DFT results

tetragonal MgAg2GeSe4 in I-42m, #121 / PET-MAD-S 1.6 (machine-learned potential) / average volume per atom: 26 A^3/atom
rhombohedral WRu4NiAl2 in R-3m, #166, ε_biax = -2.4% in the (10-10) plane / PBEsol+DMFT / theoretical Eg: 0.0 eV
tetragonal WPd6Ga in P4/mmm, #123 / MACE-MPA-0 (machine-learned potential) / ΔHf: -0.3 eV/atom
orthorhombic W2ZrPd4Ge2Si2 in Immm, #71 / HSE06 / ΔHf: -0.4 eV/atom
brannerite-type zinc metavanadate in C2/m, #12, ε_biax = +1.5% in the (010) plane / PBEsol (remark: doubtful) / average electron effective mass: 1.59 m₀
rhombohedral Ba2AuO2Br in R-3m, #166 / SevenNet-0 (machine-learned potential) / softest optical mode frequency at q = 0 (negative if unstable): 36.60 cm⁻¹
MgIn2Se2Te2 in C2, -3.6% biaxial strain in the (001) plane, other dimensions held / evGW0@r2SCAN / theoretical minimum vertical band gap: 2.203 eV
triclinic CsH5P2O8 in P-1, #2, ε_biax = -1.5% in the (100) plane / PBEsol (remark: doubtful) / harmonic mean of the directional hole effective masses: 8.240 m₀
orthorhombic Cu2ZnSiS2Se2 in Fmm2, #42, pressurized to 8 GPa / HSE06 / theoretical Eg: 2.4 eV
orthorhombic Ag2CdPbSSe3 in Amm2, #38 / PBEsol+D3(BJ) / density of states within about 0.4 eV of the Fermi energy: 0.488 states/eV per atom
tetragonal Hg5Cu3 in P4/mmm, #123 / HSEsol (remark: doubtful: it relaxed to a cell whose proportions differ from the given one's by over 8%) / average volume per atom: 17 A^3/atom
tetragonal ordered Sn0.625Si0.375 in P-4m2, #115 / MS2 (remark: doubtful: it includes the strain energy of another functional's geometry) / ΔHf: 0.2 eV/atom